Calculated properties

Compound	Space group	Method	V spin moment magnitude (with SOC) [μB]
TlVF2	R-3m	r²SCAN+U+rVV10	2.28